When C on the shared Ge/Si sublattice at the interface of C49-TiSi2(010) with Si0.5Ge0.5(001) (1.62·10¹⁴ at./cm²) is calculated with r²SCAN (remark: another sort of site lies lower; a lone dopant may differ; an idealized interface; this method failed its lab check), the relative energy of the interface interstitial (main interface site as zero) is -0.65 eV, the dopant energy at an Si lattice site in layer 1 of C49-TiSi2, with the main interface site as zero is 0.00 eV, the E_bulk − E_interface for a substitutional dopant on the Si site of C49-TiSi2, with E_interface taken at the main interface site is 0.75 eV and the E(interstitial, C49-TiSi2 interior) − E(main interface site) is 0.95 eV.
We ran r²SCAN on Sb occupying the Si site at the SiO2/Si(001) boundary, graded model (1.69·10¹⁴ at./cm²) (remark: a nearly equal site gives another shift; energies inside the oxide are probably several eV too high; an idealized interface; this method failed its lab check) and found that its energy change on moving the impurity from the main interface site to the O site in the bulk of SiO2 is 0.93 eV.
When Si→In substitution at the NiSi2(110)/Si(110) junction interface (1.59·10¹⁴ at./cm²) is calculated with r²SCAN (remark: an idealized interface; this method failed its lab check), the energy change on moving the impurity from the main interface site to the Si site in the bulk of NiSi2 is 0.31 eV.
We ran r²SCAN on iron substituted for aluminum or gallium at the interface between Al0.25Ga0.75N and the GaN(0001) substrate (2.85·10¹⁴ at./cm²) and found that its energy change on moving the impurity from the main interface site to the Ga site in the bulk of GaN is 0.01 eV, its relative energy for Ga-site substitution in the 5th GaN atomic layer (main interface site taken as zero) is 0.01 eV, its energy difference (Ga site in the 3rd atomic plane of GaN minus main interface site) is 0.01 eV, its site energy w.r.t. the main interface site (substituting for Ga, 1st GaN atomic layer) is 0.01 eV, its solute energy relative to the main interface site (substituted for Ga, second atomic layer on the Al0.25Ga0.75N side) is 0.00 eV and its energy change on moving the impurity from the main interface site to the Al site in the bulk of Al0.25Ga0.75N is 0.02 eV.
We ran r²SCAN on B in place of Si at the interface of C54-TiSi2(010) on Si(001) (1.35×10¹⁴ per cm²) (remark: another sort of site lies lower; the contact is strongly strained; an idealized interface; this method failed its lab check) and found that its E(X_Si, second atomic layer, C54-TiSi2) − E(main interface site) is 0.34 eV, its E_bulk − E_interface for a substitutional dopant on the Si site of C54-TiSi2, with E_interface taken at the main interface site is 1.92 eV and its interstitial impurity energy in bulk C54-TiSi2 relative to the main interface site is 0.69 eV.
We ran r²SCAN on Be substituting for Ge or Si at the Si/Si0.75Ge0.25(001) interface (1.66·10¹⁴ at./cm²) (remark: the alloy is an ordered stand-in) and found that its site energy w.r.t. the main interface site (substituting for Si, 1st Si0.75Ge0.25 atomic layer) is 0.07 eV and its energy difference ΔE for Si-site substitution in bulk-like Si, measured from the main interface site is 0.29 eV.
We ran HSE on substitutional Ga on the Ge site at the NiGe(212)/Ge(001) interface (1.55·10¹⁴ at./cm²) (remark: the contact is strongly strained; an idealized interface; the same calculation in r2SCAN failed its lab check) and found that its energy difference ΔE for Ge-site substitution in bulk-like Ge, measured from the main interface site is 0.71 eV, its E(Ge site, 3rd atomic layer of Ge) − E(main interface site) is 0.32 eV, its solute energy relative to the main interface site (substituted for Ge, second atomic layer on the NiGe side) is 0.00 eV and its energy change on moving the impurity from the main interface site to the Ge site in the bulk of NiGe is 0.15 eV.
When Mg in place of Ga or In at the interface of In0.25Ga0.75As on GaAs(001) (1.56×10¹⁴ per cm²) is calculated with r²SCAN, the energy change on moving the impurity from the main interface site to the Ga site in the bulk of GaAs is 0.25 eV, the energy at the Ga site in the seventh atomic layer of GaAs relative to the main interface site is 0.24 eV, the energy difference (Ga site in the 3rd atomic plane of GaAs minus main interface site) is 0.19 eV, the site energy w.r.t. the main interface site (substituting for Ga, 1st GaAs atomic layer) is 0.17 eV, the solute energy relative to the main interface site (substituted for In, second atomic layer on the In0.25Ga0.75As side) is 0.23 eV and the solute energy relative to the main interface site (substituted for Ga, second atomic layer on the In0.25Ga0.75As side) is 0.00 eV.
We ran HSE on substitutional S on the Si site at the NiSi(100)/Si(111) interface (1.3·10¹⁴ at./cm²) (remark: the contact is strongly strained; an idealized interface; the same calculation in r2SCAN failed its lab check) and found that its energy difference ΔE for Si-site substitution in bulk-like Si, measured from the main interface site is 1.80 eV, its E(Si site, 3rd atomic layer of Si) − E(main interface site) is 0.71 eV, its E(Si site, 1st atomic layer of Si) − E(main interface site) is -0.01 eV and its energy change on moving the impurity from the main interface site to the Si site in the bulk of NiSi is 1.09 eV.
We ran r²SCAN on Si substituting for Ga at the Au(001)/β-Ga2O3(100) interface (2.83·10¹⁴ at./cm²) (remark: a lone dopant may differ; an idealized interface; this method failed its lab check on Si and Ge) and found that its substitutional impurity energy on the Ga site in bulk β-Ga2O3, relative to the main interface site is 0.72 eV, its relative energy of the substitutional impurity on the Ga site in the sixth atomic layer of β-Ga2O3, referenced to the main interface site is 1.38 eV, its ΔE(X_Ga, 4th atomic layer of β-Ga2O3) vs. main interface site is 0.13 eV, its energy change on moving the impurity from the main interface site to a substitutional Ga site in the second atomic plane of β-Ga2O3 is 0.00 eV and its relative energy of the impurity substituting for Ga in the first β-Ga2O3 atomic layer, referenced to the main interface site is 0.91 eV.
We ran HSE on TiC(111)/4H-SiC(0001) interface with B substituted for Si (3.05·10¹⁴ at./cm²) (remark: a lone dopant may differ; an idealized interface; the same calculation in r2SCAN failed its lab check on Si and Ge) and found that its relative energy of the dopant on a bulk-like Si site in 4H-SiC, referenced to the main interface site is 2.12 eV, its substitutional site energy on the silicon sublattice, third atomic layer of 4H-SiC, with the main interface site as zero is 1.07 eV and its energy of the impurity substituting for Si in the first atomic layer of 4H-SiC, relative to the main interface site is 0.00 eV.
When lanthanum impurity on the Ti site at the C49 TiSi2(010)/Si(001) interface (1.69·10¹⁴ at./cm²) is calculated with r²SCAN (remark: the contact is strongly strained; a lone dopant may differ; an idealized interface; this method failed its lab check), the relative energy of a dopant substituting for Ti in the 2nd atomic layer of C49-TiSi2 (main interface site = 0) is 0.00 eV and the E_bulk − E_interface for a substitutional dopant on the Ti site of C49-TiSi2, with E_interface taken at the main interface site is 3.61 eV.
We ran HSE on an interfacial B impurity occupying the Al, Ga or In site in the In0.5Al0.5P-on-In0.5Ga0.5P(001) heterostructure (1.55·10¹⁴ at./cm²) and found that its energy change on moving the impurity from the main interface site to the Ga site in the bulk of In0.5Ga0.5P is 0.00 eV, its site energy w.r.t. the main interface site (substituting for Ga, 4th In0.5Ga0.5P atomic layer) is 0.00 eV, its solute energy relative to the main interface site (substituted for Ga, second atomic layer on the In0.5Ga0.5P side) is 0.02 eV and its energy change on moving the impurity from the main interface site to the Al site in the bulk of In0.5Al0.5P is 0.08 eV.
When boron replacing germanium or silicon at the interface between the Ge layer and the Si0.25Ge0.75(001) substrate (1.59·10¹⁴ at./cm²) is calculated with HSE (remark: the alloy is an ordered stand-in), the energy change on moving the impurity from the main interface site to the Si site in the bulk of Si0.25Ge0.75 is 0.09 eV, the site energy w.r.t. the main interface site (substituting for Ge, 1st Si0.25Ge0.75 atomic layer) is 0.02 eV, the energy difference ΔE (substitutional site in the 2nd Ge atomic plane minus main interfacial site) is 0.00 eV and the energy difference ΔE for Ge-site substitution in bulk-like Ge, measured from the main interface site is -0.02 eV.
When interstitial H at the Si0.75Ge0.25/Si(110) interface (1.19·10¹⁴ at./cm²) is calculated with r²SCAN (remark: the alloy is an ordered stand-in), the energy of an interstitial in bulk Si relative to the main interface site is 0.00 eV, the relative energy of the interface interstitial (main interface site as zero) is 0.00 eV and the interstitial energy in the Si0.75Ge0.25 interior with respect to the main interface site is 0.02 eV.
When Sb replacing Ge or Si at the interface between Ge and the Si(110) substrate (1.59·10¹⁴ at./cm²) is calculated with r²SCAN, the energy difference ΔE for Si-site substitution in bulk-like Si, measured from the main interface site is -0.03 eV, the energy on the substitutional site in the fifth atomic layer of Si relative to the main interface site is -0.02 eV, the E(Si site, 3rd atomic layer of Si) − E(main interface site) is 0.00 eV, the energy difference ΔE (substitutional site in the 2nd Si atomic plane minus main interfacial site) is 0.03 eV, the E(Si site, 1st atomic layer of Si) − E(main interface site) is 0.05 eV and the E(Ge site, 1st atomic layer of Ge) − E(main interface site) is 0.02 eV.
When Mo substituting for Ti at the TiSi(010)/Si(110) interface (1.59·10¹⁴ at./cm²) is calculated with HSE (remark: the contact is strongly strained; an idealized interface; the same calculation in r2SCAN failed its lab check), the solute energy relative to the main interface site (substituted for Ti, second atomic layer on the TiSi side) is 0.00 eV, the energy difference (Ti site in the 3rd atomic plane of TiSi minus main interface site) is 0.17 eV and the energy change on moving the impurity from the main interface site to the Ti site in the bulk of TiSi is 0.38 eV.
We ran HSE on the Ge/Si(110) heterojunction with Br incorporated interstitially at the interface (1.59·10¹⁴ at./cm²) (remark: another sort of site lies lower) and found that its energy of an interstitial in bulk Si relative to the main interface site is 0.24 eV, its energy difference ΔE (substitutional site in the 2nd Ge atomic plane minus main interfacial site) is -0.30 eV, its relative energy of the interface interstitial (main interface site as zero) is 0.00 eV and its energy of an interstitial in bulk Ge relative to the main interface site is 0.04 eV.
When N in place of Ge or Si at the interface of Si0.5Ge0.5 on Ge(001) (1.55×10¹⁴ per cm²) is calculated with r²SCAN (remark: another sort of site lies lower; the alloy is an ordered stand-in), the interstitial energy in the Si0.5Ge0.5 interior with respect to the main interface site is -1.04 eV.
When substitutional In on the Si site at the NiSi(100)/Si(111) interface (1.3·10¹⁴ at./cm²) is calculated with HSE (remark: the contact is strongly strained; an idealized interface; the same calculation in r2SCAN failed its lab check), the energy difference ΔE for Si-site substitution in bulk-like Si, measured from the main interface site is 1.45 eV, the E(Si site, 3rd atomic layer of Si) − E(main interface site) is 0.65 eV, the energy difference ΔE (substitutional site in the 2nd Si atomic plane minus main interfacial site) is 0.12 eV, the solute energy relative to the main interface site (substituted for Si, second atomic layer on the NiSi side) is 0.00 eV and the energy change on moving the impurity from the main interface site to the Si site in the bulk of NiSi is 0.80 eV.
We ran HSE on Si in place of Ga at the interface of Pd(001) on GaAs(001) (1.56×10¹⁴ per cm²) (remark: a lone dopant may differ; an idealized interface; the same calculation in r2SCAN failed its lab check on Si and Ge) and found that its energy change on moving the impurity from the main interface site to the Ga site in the bulk of GaAs is 1.89 eV, its energy difference (Ga site in the 3rd atomic plane of GaAs minus main interface site) is 0.91 eV and its site energy w.r.t. the main interface site (substituting for Ga, 1st GaAs atomic layer) is 0.00 eV.
We ran r²SCAN on Sb in place of Si at the interface of PdSi(001) on Si(111) (1.3×10¹⁴ per cm²) (remark: an idealized interface; this method failed its lab check) and found that its energy difference ΔE for Si-site substitution in bulk-like Si, measured from the main interface site is 0.96 eV, its energy change on moving the solute from the main interface site to a substitutional site in the 6th Si atomic layer is 0.83 eV, its E(Si site, 3rd atomic layer of Si) − E(main interface site) is 0.51 eV, its E(Si site, 1st atomic layer of Si) − E(main interface site) is 0.31 eV, its site energy w.r.t. the main interface site (substituting for Si, 1st PdSi atomic layer) is 0.00 eV and its site energy w.r.t. the main interface site (substituting for Si, 4th PdSi atomic layer) is 0.19 eV.
We ran r²SCAN on Si→N substitution at the PtSi(001)/Si(001) junction interface (0.84·10¹⁴ at./cm²) (remark: another sort of site lies lower; an idealized interface; this method failed its lab check) and found that its energy difference ΔE for Si-site substitution in bulk-like Si, measured from the main interface site is 1.83 eV, its energy of an interstitial in bulk Si relative to the main interface site is 1.62 eV, its E(Si site, 7th Si atomic layer) − E(main interface site) is 1.82 eV, its E(Si site, 3rd atomic layer of Si) − E(main interface site) is 1.06 eV, its E(Si site, 1st atomic layer of Si) − E(main interface site) is 0.05 eV and its relative energy of the interface interstitial (main interface site as zero) is -1.18 eV.
We ran r²SCAN on interfacial Pt_Ni in NiSi(001)/Si(001) (1.12·10¹⁴ at./cm²) (remark: the contact is strongly strained; an idealized interface; this method failed its lab check) and found that its energy difference ΔE for Si-site substitution in bulk-like Si, measured from the main interface site is 2.07 eV, its site energy w.r.t. the main interface site (substituting for Ni, 1st NiSi atomic layer) is 0.03 eV, its E(Si site, 1st atomic layer of Si) − E(main interface site) is -0.06 eV, its energy difference (Ni site in the 3rd atomic plane of NiSi minus main interface site) is 0.03 eV, its site energy w.r.t. the main interface site (substituting for Ni, 4th NiSi atomic layer) is 0.00 eV and its energy change on moving the impurity from the main interface site to the Ni site in the bulk of NiSi is 0.27 eV.